Crystal; Space group; Method; Computed least direct gap [eV]; Density [g/cm³]; Energy above competing phases [meV/atom]
CsScS2; I-42d; HSE06; 3.95; 2.95; 84